Simulation summary

Cr₂SbTe₆ (P-31m, trigonal) | MACE-MPA-0 (machine-learned potential) (remark: not the ground state) | lowest zone-center optical phonon frequency (negative if imaginary): 41.24 cm-1
Pt6Cu5As (Immm) | DFT (PBEsol) | lowest zone-center optical phonon frequency (negative if imaginary): 66.33 cm-1
intermetallic WRhPt (I4mm, tetragonal) | PET-OMat-S (machine-learned potential) | lowest zone-center optical phonon frequency (negative if imaginary): 107.5 cm-1
titanium niobium carbide TiNb₄C₄ (I4/m, tetragonal) | DFT (PBEsol) | lowest zone-center optical phonon frequency (negative if imaginary): 208.9 cm-1
intermetallic MnFe₂Co₂ (Fmmm, orthorhombic) | MACE-MPA-0 (machine-learned potential) | lowest zone-center optical phonon frequency (negative if imaginary): 31.81 cm-1
intermetallic NbGa (I4₁/amd, tetragonal) | PET-OMAD-S (machine-learned potential) | lowest zone-center optical phonon frequency (negative if imaginary): 60.09 cm-1
CdIn₄As₄Se (R3m, rhombohedral) | DFT (PBEsol) | lowest zone-center optical phonon frequency (negative if imaginary): 28.73 cm-1
Ta₂W₂C₃Si (C2/m, monoclinic) | DFT (PBEsol) | lowest zone-center optical phonon frequency (negative if imaginary): -48.44 cm-1